Cu4Y2Sr3Si3 (P-3m1)
functional: r2SCAN
calculated band gap: 0.00 eV

TiScB4 (P6/mmm)
functional: r2SCAN
phonon-limited resistivity at 300 K along the best direction in r2SCAN: 6.75 μΩ cm
ratio of the highest to the lowest resistivity by direction in r2SCAN: 1.18
phonon-limited resistivity at 77 K by Ziman's formula in r2SCAN: 0.16 μΩ cm
rise of the phonon-limited resistivity with temperature at 300 K: 0.561 % per K
Drude lifetime of the electrons at 300 K in r2SCAN: 24.2 fs
plasma energy in r2SCAN: 5.33 eV

Cd5Au3Ti4 (P4/mmm)
functional: r2SCAN+rVV10
calculated band gap: 0.00 eV

BaAg3Sb2 (C2/m)
functional: r2SCAN
volume: 26.1 Å³ per atom

ZrRb4Te3Se (Pnma)
functional: r2SCAN
density: 3.71 g/cm³
energy above competing phases: -4 meV/atom
cohesive energy: 3.34 eV/atom

Hf3K2Se6 (C2/m)
functional: r2SCAN+rVV10
density: 6.22 g/cm³
cohesive energy: 5.02 eV/atom
states at Fermi level: 0.34 per eV per atom

NiK2Cl6 (Fm-3m), start: HSE06
functional: G₀W₀@HSE06
least direct gap by G0W0 from HSE06: 3.01 eV
excess of the least direct gap over the band gap by G0W0 from HSE06: 0.03 eV

PbMg2P2 (P-3m1)
functional: r2SCAN
electronic permittivity by r2SCAN: 12.91